Q: What does PBEsol give for BaIrPtS$_{4}$O$_{2}$ (C2, No. 5)?
A: The density of states within about 0.4 eV of the Fermi level is 0.673 states/eV per atom.